compound, system, method, mean distance from C to 2 N neighbours (for the defect's C) [Å]
hexagonal BN, "complex formed by Al replacing B and C replacing B, at the measured lattice, charge 0, C1 symmetry", RPBE, 1.382